DFT results

r2SCAN+rVV10 predicts that Hf0.35Al0.31Si0.26Zr0.08O1.85 glass (remark: a learned potential made the glass) has a harmonic phonon specific heat at 100 K of 0.155 kJ/(kg K), a harmonic phonon specific heat at 150 K of 0.242 kJ/(kg K), a harmonic phonon specific heat at 200 K of 0.315 kJ/(kg K), a harmonic phonon specific heat at 250 K of 0.373 kJ/(kg K), a harmonic phonon specific heat at 300 K of 0.418 kJ/(kg K) and a harmonic phonon specific heat at 400 K of 0.482 kJ/(kg K).